Computed values

According to DFT-r2SCAN, Zn2Au2AgBa (P-3m1, no. 164) has a color coordinate L* of 85, a CIELAB a* (+ red, − green) of -1, a colour coordinate b* of 6 and a chroma C* of 6.
According to DFT-r2SCAN, Pt2Hf2Y (I4/mmm, no. 139) has a shear modulus μ of 44.7 GPa, an E of 121 GPa, a Poisson ratio (ν) of 0.35, a mass density of 12.5 g/cm^3, a modulus of hydrostatic compression of 135 GPa and an A^U of 0.27.
At the r2SCAN+U level, SrBiCoRuO6 (Pc) shows a Co-site μ_spin magnitude (incl. SOC) of 2.59 Bohr magnetons and a Ru-site μ_spin magnitude (incl. SOC) of 1.47 Bohr magnetons.
According to DFT-r2SCAN, LaCdAsO (P4/nmm) has an electric field gradient (EFG) V_zz at arsenic nuclei of 5.35 ×10²¹ V/m², an asymmetry parameter η of the As EFG tensor of 0.00, an As quadrupolar coupling constant C_Q (absolute value) of 40.2 MHz, an As NQR frequency ν_NQR (highest line) of 20.1 MHz, an electric field gradient (EFG) V_zz at oxygen nuclei of -0.091 ×10²¹ V/m² and an asymmetry parameter η of the O EFG tensor of 0.00.
According to r2SCAN+rVV10, C10H8Br2Cl2CuN2 (P2_1/c, no. 14) has a Cu quadrupolar coupling constant C_Q (absolute value) of 21.5 MHz, a Cu NQR frequency ν_NQR (highest line) of 10.8 MHz, an electric field gradient (EFG) V_zz at bromine nuclei of 76.3 ×10²¹ V/m², an asymmetry parameter η of the Br EFG tensor of 0.06, a Br quadrupolar coupling constant C_Q (absolute value) of 569 MHz and a Br NQR frequency ν_NQR (highest line) of 285 MHz.
At the DFT-r2SCAN level, In3Ir2Y2 (C2/m, no. 12) shows a plasma energy ħω_p of 3.83 eV, a Fermi velocity v_F (rms) of 5.15 ×10⁵ m/s, a ρ_0λ product of 19.0 ×10⁻¹⁶ Ω m², a minimum plasma frequency of 3.33 eV, a largest intraband plasma frequency of 4.09 eV and a product of bulk resistivity and mean free path (ρ_0λ) along the optimal axis of 16.1 ×10⁻¹⁶ Ω m².
According to r2SCAN+U shifted to the HSE06 gap, Sr2YFe2GaO7 (Cc) has a calculated E_onset − E_g of 0.95 eV, a direct absorption edge (α = 10 μm⁻¹) of 4.59 eV, a coefficient of direct absorption for 589 nm light of 0.00 per μm and an ideal solar cell efficiency for a 0.5 μm thick absorber with direct absorption only of 5.9 %.
According to DFT-r2SCAN, Ga3ZnCu4Ca2 (P-4m2, no. 115) has an ε″ (interband, 3 eV) of 5.0 and an ε″ (interband, 5 eV) of 6.0.